First-principles data

- trigonal InCu2LuO4 (No. 164): r2SCAN volume 14 Å³ per atom
- NaHf4OsBi2 (I4/mcm): r2SCAN density 12.50 g/cm³, energy above competing phases 99 meV/atom, cohesive energy 5.21 eV/atom, states at Fermi level 0.47 per eV per atom
- Li2TiMoO6 (Pnn2): r²SCAN+rVV10 density 4.13 g/cm³, energy above competing phases 73 meV/atom, cohesive energy 5.70 eV/atom
- tetragonal CoY2 (No. 140): r2SCAN density 5.40 g/cm³, energy above competing phases 85 meV/atom, cohesive energy 4.32 eV/atom, states at Fermi level 0.81 per eV per atom
- trigonal PtRhSb2 (No. 164): BEEF-vdW calculated band gap 0.0 eV
- type-B CoSi2/Si interface at a doping concentration of 2.05 × 10²⁰ cm⁻³: our DFT code (LDA) work of separation 3.24 J/m², Fermi level's depth in the slab's own bands 0.00 eV, log10 of the n-type contact resistivity -8.77 Ω cm², log10 of the p-type contact resistivity -8.93 Ω cm²
- brannerite-type V2MgO6: r2SCAN density 3.65 g/cm³, cohesive energy 5.78 eV/atom
- tetragonal GaZnNb (No. 141): PBE density 7.94 g/cm³, energy above competing phases 11 meV/atom, cohesive energy 3.82 eV/atom, states at Fermi level 0.36 per eV per atom
- Ga in Si(001) at +2% strain under H at Δμ = −0.4 eV: VASP (PBE) surface energy 0.660 J/m², clearing potential -0.958 eV, mean surface stress 0.350 N/m, distance to a phase boundary 0.25 eV, segregation energy -0.454 eV
- AlH3 (R-3c), interstitial H: a hydrogen-like model (on r²SCAN's band mass) defect's donor level, below the conduction-band bottom 0.04 eV, defect's deepest level, from the nearer band edge 0.04 eV
- calcium-doped Cu2O with a dopant concentration of 10^15 cm⁻³, grown at 875 °C with anion share 1 and a hydrogen partial pressure of 10^0 bar: VASP (PBEsol) (remark: hydrogen from H2 or its compound with the anion, whichever gives it the lower chemical potential) log10 of the holes per cm³ 20.62
- WS2 grown at 1100 °C (anion share 0.85) with Ta at a doping level of 10^20.35 cm⁻³: our DFT code (r²SCAN) log10 of the holes per cm³ 20.35, supersaturation -0.336 eV
- (100)-oriented tetragonal AlCuS2 surface (No. 115), against: water: band alignment (HSE06, as a correction to r²SCAN+rVV10) margin for making hydrogen at pH 7 by HSE06 0.87 eV, margin for making oxygen at pH 7 by HSE06 0.83 eV, limiting margin for splitting neutral water by HSE06 0.83 eV
- In2O3: In2O3 with 3 O and 1 H added, in charge state −1, structure 84f09c: our DFT code (PBEsol) energy from the start -0.44 eV
- orthorhombic BiRb2Cl4F (No. 63): r²SCAN+rVV10 formation energy -2.0 eV per atom
- cubic ZnZr (No. 221): r²SCAN+rVV10, with faces that PET-OMat relaxed and DFT didn't formation energy of a 5 nm particle, from slabs that a learned potential alone relaxed -0.108 eV per atom